DFT-PBEsol gives Zn substituting for Fe in NbFe2 (space group Fd-3m) (1 in 16) a density of states within about 0.4 eV of the Fermi level of 1.278 states/eV per atom, a spin polarisation near the Fermi level of -2.21 % and a largest spin moment on one atom of 1.177 μB. r2SCAN+rVV10+SOC predicts that Ta₂Nb₄CN₅ (space group No. 187) has a density of states within about 0.4 eV of the Fermi level of 0.279 states/eV per atom. N12 gives Ta₂IrGa₃ (space group No. 194) (remark: doubtful: the average over energy may be far from the value at the Fermi level itself, and can even change the other way) a density of states within about 0.4 eV of the Fermi level of 0.509 states/eV per atom. DFT-PBEsol predicts that Sr2AuAl7 (space group P4mm) has a density of states within about 0.4 eV of the Fermi level of 0.301 states/eV per atom. DFT-PBEsol gives Al_Si in HfTa₂WSi₂ (space group No. 42) (1 in 12) a density of states within about 0.4 eV of the Fermi level of 0.608 states/eV per atom. DFT-r2SCAN gives neutral Vac_Ba (site 1 of 2) in Ba₃Sc₂NbO₉ (space group No. 164) (30-atom cell) a density of states within about 0.4 eV of the Fermi level of 0.696 states/eV per atom. optB88-vdW predicts that neutral Zr_Ag in ScZrIrAg (space group No. 216) (32-atom cell) has a density of states within about 0.4 eV of the Fermi level of 0.808 states/eV per atom. rev-vdW-DF2 gives Ta_Mo (site 1 of 3) in W₂Mo₅C₇ (space group No. 187) (20% Ta) a density of states within about 0.4 eV of the Fermi level of 0.285 states/eV per atom. DFT-r2SCAN predicts that neutral Sbᵢ in Co₂Sb₃ (space group No. 167) (30-atom cell) (remark: doubtful: the average over energy may be far from the value at the Fermi level itself, and can even change the other way) has a density of states within about 0.4 eV of the Fermi level of 0.620 states/eV per atom. rev-vdW-DF2 gives Mn3Si (space group Fm-3m) (remark: doubtful) a density of states within about 0.4 eV of the Fermi level of 0.984 states/eV per atom, a spin polarisation near the Fermi level of 64.15 % and a largest spin moment on one atom of 2.178 μB. Experiment gives it an ordered moment of 0.19 μB (D0_3, for Mn, 4.2 K, B/D sites). r2SCAN+D3(BJ)+SOC predicts that B substituting for C (site 2 of 5) in TiSi3TaC5 (space group P3m1) (1 in 20) has a density of states within about 0.4 eV of the Fermi level of 0.192 states/eV per atom. r2SCAN+D3(BJ) gives O substituting for S (next to 2 Mo and 1 W) in W2TiMoS8 (space group Pmm2) (1 in 32) a density of states within about 0.4 eV of the Fermi level of 0.248 states/eV per atom. DFT-PBEsol gives Pb_Sn (3-fold site) in Y₃Co₂Sn₃ (space group No. 2) (1 in 12) a density of states within about 0.4 eV of the Fermi level of 0.685 states/eV per atom. TM predicts that Y₉Al₃N₂ (space group No. 164) has a density of states within about 0.4 eV of the Fermi level of 0.698 states/eV per atom. PBEsol+SOC gives La_U in UAu₂Al₂ (space group No. 67) (1 in 6) (remark: not the ground state) a density of states within about 0.4 eV of the Fermi level of 1.285 states/eV per atom, a net spin moment of the cell of 9.192 μB, a largest spin moment on one atom of 1.762 μB and a largest orbital moment on one atom, in size of 3.073 μB. DFT-r2SCAN predicts that Fe_Ni (16-fold site) in TaNi₅ (space group No. 216) (1 in 20) has a density of states within about 0.4 eV of the Fermi level of 0.811 states/eV per atom, a spin polarisation near the Fermi level of -28.85 %, a net spin moment of the cell of 6.171 μB and a largest spin moment on one atom of 3.154 μB.